At the r2SCAN level, a free-standing (101) slab, 1.12 nm thick, of CuAl2 (space group I4/mcm, no. 140) (18 atomic layers, Al termination top and bottom, bulk-truncated d_12(Al–Cu) = 0.34 Å, ordered H adatoms (4.3 nm⁻²) on the top face only) (remark: this method missed its lab check on elements' work functions) shows a work function (mean of the top and bottom faces) of 4.52 eV. According to optB88-vdW//rev-vdW-DF2, an adlayer of atomic Cl on Rh(100) (1.16 nm² cell) (remark: at best metastable in rev-vdW-DF2; lies above a mixture of thinner and denser layers in rev-vdW-DF2) has a mean formation energy per adsorbate (12.0 per nm², against Cl2(g)) of -1.29 eV. At the ωB97M-V/SMD//B3LYP-D4 with no outer waters level, [TiO(C2H4O2)(OH)2]²⁻ in aqueous solution (distorted square pyramidal, singlet, ligand bound by 2 alcohol O; ligand, in any protonation state: ethylene glycol) shows a HOMO energy of -8.701 eV, a LUMO energy (may be a diffuse state) of 0.970 eV, a continuum solvation energy of -920.5 kJ/mol and a dipole moment (about the center of mass) of 9.51 D. According to rev-vdW-DF2, the reaction Al(N(CH3)2)(acac)* → Al(acac)* + N(CH3)2* on Al/Cu-terminated η2-CuAl(001) (axes b < c < a) (acac: acetylacetonate) (remark: this method puts whole depositions too far uphill) has a reaction energy (each species adsorbed separately) of 0.54 eV. At the r²SCAN on r²SCAN+rVV10 geometries level, reacted HfCp2Cl2 (split into C10H10ClHf (on O) and Cl (on Zr)) on hydroxylated monoclinic ZrO2(-111) surface (4.5 bridging OH/nm²) (0.75 nm⁻² coverage) (remark: other products may be lower) shows a shift of the vacuum level by the adsorbate (relative to the adsorbate-free surface) of -0.56 eV. According to r²SCAN-D4//ωB97X-D3(BJ), the reactant complex of the gas-phase abstraction Ir(EtCp)(CO)2 + OH → Ir(cyclo[C(CHCH3)CHCHCHCH])(CO)2 + H2O (doublet) (remark: not checked against measurements) has an enthalpy at 298 K relative to the separated reactants of -77.1 kJ/mol. According to PBEsol ΔSCF on r²SCAN+rVV10 geometries, a surface Zn atom (bonded to H and 3 O; 0.9 Å below the adsorbate-free surface's top heavy atom) beside the adsorbed product of the step SiH3* → SiH2* + H* (earlier: SiH3(NiPr2) dissociates at its bond to NiPr2) on unfunctionalized (10-10) face of ZnO in the wurtzite structure (0.75 nm⁻² coverage) (remark: its lab check passed, but had no case like this; its calibration, in a metal, may not carry over; the product may have lower forms) has a core-level Zn 2p3/2 binding energy (from the vacuum level of the adsorbate-free surface, calibrated to one measured line) of 1026.57 eV. According to optB88-vdW on rev-vdW-DF2 geometries, an ordered monolayer of the sulfonic acid C6H6O3S (R-SO3H → RSO3* + ½ H2, R = phenyl) on (111) face of bare iridium (packing density 4.49 molecules/nm², 2 per supercell) (remark: not checked against measurements; noisy by about 0.05 eV) has a work function of the uncoated surface of 5.77 eV. According to TASK on r²SCAN geometries, Ge (Fd-3m) with Mg on 1.56% of the Ge sites (6.8×10²⁰ cm⁻³) (periodic array of neutral dopants, at the undoped r2SCAN lattice, no spin-orbit coupling, conduction band edge taken at L) (remark: not checked against measurements; the band edge that is followed isn't the host's outermost in this method) has a calculated band gap of the undoped host of 0.785 eV. According to r²SCAN+rVV10, the removal of one surface atom as AlBr3(g) on hydroxylated α-Al2O3(1-102), with 4.1 terminal OH and 4.1 bridging OH per nm², after replacing 8.2 OH per nm² by Br (surface area of 1.22 nm² per cell) (remark: not checked against measurements; a rebuilt layer, which a real surface needn't reach; an upper bound; the starting surface has a lower form) has a removal energy (at the easiest site found, with any ligands taken from the surface) of 3.29 eV. According to r2SCAN, an O atom (neighbours Ga at 1.82 Å (which has 4 O), Ga at 1.86 Å (4 O), Zn at 1.96 Å (4 O); 3.9 Å from the defect) at an O vacancy with one H 2.3 Å away (charge -1; as H on metal; the missing O was bonded to 2 Ga and 1 Zn; the metals nearest to the vacant site are Zn at 1.2 Å, Ga at 1.7 Å, Ga at 2.5 Å, Ga at 3.0 Å and Ga at 3.1 Å) in a-Ga-Zn-O (cation ratio Ga:Zn = 2:1) (remark: such values missed their lab check; a learned potential made the glass; metals trap two of the electrons) has a quadrupole coupling C_Q of ¹⁷O of 3.97 MHz and a field-gradient asymmetry η of 0.42. At the r²SCAN+rVV10 level, antipolar Pbca-Hf0.5Zr0.5O2 with 12.5% of the host cations replaced by scandium and 3.12% of the oxygen sites left vacant to compensate (epitaxially strained to the (111) plane of the polar phase at +2% biaxial strain, in its own lowest-energy orientation, single Hf14Zr14Sc4O62 SQS) shows a volume per cation site of 34.00 Å³ and a mean in-plane stress (positive if tensile) of 6.4 GPa. According to ωB97M-V/SMD//B3LYP-D4, the aqueous oxidation of the Ge-Si bond of Ge(OH)-Si at a corner of a ten-atom cage cut from silicon and capped with H, as on a (111) face, with Si elsewhere (a cluster model of SiGe) by H2O2 (3 extra explicit H2O, [etchant] = 1 M, multistep oxidation pathway) (remark: this method missed its lab check; ωB97M-V's barriers for Ge and SiGe are far above those from measured etch rates) has a gas-phase electronic part of the Gibbs energy barrier at 25 °C of -18.0 kJ/mol, a continuum solvation part of the Gibbs energy barrier at 25 °C of 49.7 kJ/mol, a zero-point part of the Gibbs energy barrier at 25 °C of 0.7 kJ/mol, a thermal enthalpy part of the Gibbs energy barrier at 25 °C of 1.6 kJ/mol and an entropic (-TΔS) part of the Gibbs energy barrier at 25 °C of 52.5 kJ/mol. At the HSE06 level, the Ru interstitial (Ru_i) in 4H-SiC (4H polytype, charge +1, spin 1/2, about Cs symmetry, nucleus: Si with 4 C at 1.78 to 2.01 Å and 1 Ru at 2.17 Å, 2.17 Å from the atom with the most spin, mean of 2 alike) (remark: the isotropic part lacks core polarization) shows a principal ²⁹Si hyperfine value (smallest in size) of 5.03 MHz, a principal ²⁹Si hyperfine value (middle in size) of 6.10 MHz and a principal ²⁹Si hyperfine value (largest in size) of -13.7 MHz. At the r2SCAN level, interstitial oxygen near the interface between SiO2 and Si(111) (d = 0.7 Å into Si from interface 1, 2-fold Si coordination for q = 0, 2-fold for q = -2) (remark: one site in one model; its rebonding leaves an atom further out short of a bond; the same calculation in HSE06 missed its lab check) shows an effective correlation energy U (charge -1) of -2.08 eV. According to HSE06 on r²SCAN geometries, an O atom (bonded to 3 Ga; 2.96 Å from the defect) at an O vacancy holding one H (charge +1; as H on metal; the missing O was bonded to 1 In and 2 Ga; nearest metals Ga at 1.7 Å, In at 2.2 Å, Ga at 2.4 Å, In at 3.2 Å and Ga at 3.6 Å) in amorphous In-Ga oxide (In:Ga = 1:2) (remark: such values missed their lab check; a learned potential made the glass) has a quadrupole coupling C_Q of ¹⁷O of 5.62 MHz. At the HSE06 level, a germanium vacancy (V_Ge) in the vicinity of the Ge(001)-GeO2 interface (0.1 Å deep in the a-GeO2 layer measured from interface 2, bonded to 1 Ge and 3 O) (remark: one site in one model; the defect moves or rebonds away from this site) shows a net spin moment (charge state -1) of 1 μB, a shortest distance across the vacancy, O-Ge (charge state -1) of 1.73 Å and a largest Hirshfeld spin of one atom, on Ge (charge state -1) of 0.43 μB. According to PBEsol on rescaled r²SCAN geometries, an excess carbon atom in a-W4N (in one cell, at the most stable site, with nearby atoms W 2.09, W 2.17, W 2.18, W 2.28, W 2.33, W 2.37, W 2.43 Å away, without zero-point energy) (remark: not checked against measurements; a cell of the glass isn't fully settled; a learned potential made the glass) has a solution energy at the most stable site (per atom, from diamond) of -0.87 eV. At the HSE06 ΔSCF on r²SCAN+rVV10 geometries level, a C atom (bonded to 2 H, C and S) of intact adsorbed EtSH on bare (101) surface of anatase TiO2 (0.86 nm⁻² coverage) (remark: its lab check passed, but had no case like this) shows a core-level C 1s binding energy (from the vacuum level of the adsorbate-free surface, calibrated to one measured line) of 291.11 eV. According to r²SCAN+rVV10, the etch step *AsH2 + *AsH → *As + AsH3(g) (AsH3 forming from AsH2 and a neighbouring AsH; once the site has reacted with 3 HCl) on bare In0.5Ga0.5As(110) (1.46 nm² cell) (remark: its k-points omit Γ, so the gap may be too wide; other bonds change too; the alloy is an ordered stand-in; the product's form varies between like surfaces) has a highest occupied level of the slab (after the step, with any gaseous product gone, relative to vacuum) of -5.99 eV and a lowest unoccupied level of the slab (after the step, with any gaseous product gone, relative to vacuum) of -4.31 eV. According to r²SCAN on HSE06 geometries, substitutional C on the O site paired with substitutional Sc on the Hf site (CO–ScHf) in monoclinic HfO2 (space group P21/c, no. 14) (charge +1, spin 1, on the O site with 3 Hf at a mean 2.08 Å, about C1 symmetry, nucleus: O with 3 Hf at 2.05 to 2.12 Å, 2.74 Å from the atom with the most spin) (remark: the ground state is unsure) has a net spin on the atom (in its Voronoi cell) of 0.052 electrons. According to ωB97M-V/SMD//B3LYP-D4 with no outer waters, aqueous [VO2(OH)2]⁻ + C6H6O2 ⇌ [VO(C6H4O2)(OH)2(H2O)]⁻ (ligand, in any protonation state: catecholate) (remark: not checked against measurements, and ωB97M-V/SMD's mean absolute error on binding constants is 9.3 log units) has a log10 of the equilibrium constant at 25 °C of -3.6 and a standard Gibbs energy of reaction at 25 °C of 20.6 kJ/mol. According to binary-encounter-Bethe (BEB) theory on G0W0 levels//ωB97X-D3(BJ), gaseous Sr(allyl) (name: (allyl)strontium) (remark: not checked against measurements) has an electron energy at the peak of the ionization cross section of 51 eV. At the rev-vdW-DF2 level, adsorbed Si3H8 splitting into adsorbed SiH3SiH2 and adsorbed SiH3 on the Si-terminated (111) facet of CoSi2, precovered with 3.6 CO nm⁻² (in-plane cell area 1.12 nm²) (remark: this method missed its lab check on clean surfaces' barriers; an adsorbed state may be short-lived) shows a reverse activation barrier from the separately adsorbed products of 1.76 eV. According to r2SCAN, WSi2 (space group I4/mmm) (C11b structure, in tension along [111], other stresses relaxed) (remark: past the first instability in r2SCAN) has a transverse strain (along [1-10], at 19.7% tensile strain) of -3.0 % and a transverse strain (along [1-10], at 20% tensile strain) of -3.1 %. At the LC-ωPBE-D3(BJ)/SMD//B3LYP-D4 level, the aqueous cleavage of the Si-O bond of Si(C3H7)(OH)2-OSiH3 (a cluster model of a low-k film or a silane's monolayer) by water (helped by H3PO4) (3 further explicit waters, etchant at 1 mol/L, associative path) (remark: this method missed its lab check) shows a Gibbs energy of the product complex relative to the separated reactants (25 °C) of 31.0 kJ/mol. At the HSE06 on r²SCAN geometries level, an Co atom inserted into amorphous ZrO2 (+3 charge state, Fermi level at the middle of the gap, averaged over supercells using the most stable site in each) (remark: not checked against measurements; a learned potential made the glass) shows a solution energy (against a free Co atom) of -3.65 eV. At the G0W0@ωB97X-D3(BJ)//ωB97X-D3(BJ) level, gaseous InMe2(NMe2) (name: (dimethylamido)dimethylindium) shows a binding energy of occupied level 1 (counted from the highest, with levels of like energy grouped) of 7.8 eV. At the HSE06 level, substitutional Al on the Si site paired with substitutional Ge on the Si site (AlSi–GeSi) in low quartz (SiO2) (net magnetization 1 μB (q = 0), 0 μB (q = -1)) (remark: such barriers missed their lab check, and real ones can be far lower) shows a Marcus capture barrier (hole capture at charge -1) of 0.02 eV. According to ωB97X-D3(BJ), the transition state of the gas-phase protolysis Nb(CH3O)5 + HCl → Nb(CH3O)4Cl + CH3OH (singlet path) has a magnitude of the imaginary frequency of 21 cm-1 and a total Hirshfeld charge on the first reactant's atoms of 0.35 e. According to r2SCAN, an In atom (bonded to 6 O; to 5 O without the defect; 2.31 Å from the defect) at interstitial H (charge -1; as a hydroxyl; nearest metals In at 2.3 Å, Zn at 2.4 Å, In at 2.5 Å, In at 2.7 Å and In at 2.9 Å) in amorphous In-Ga-Zn-O (In:Ga:Zn = 10:1:1) (remark: not checked against measurements; a learned potential made the glass; it may ionize in a larger cell; metals trap two of the electrons, and in HSE06 such forms are almost never as stable as charge +1; includes a lasting rearrangement of the glass; without the cell's charged background, about 0.2 eV higher per unit of positive charge; with the core hole its sign may differ) has an initial-state In 1s binding-energy shift (relative to its element's mean in the defect-free film) of 0.31 eV and an initial-state In 1s binding-energy shift (relative to the same atom without the defect) of 0.32 eV. At the ωB97X-D3(BJ) level, the gas-phase protolysis TaI5 + HN(CH3)2 → Ta(N(CH3)2)I4 + HI shows a reaction entropy at 298 K and 1 bar of -6.2 J/(mol K) and a zero-point contribution to the reaction enthalpy of -14.2 kJ/mol.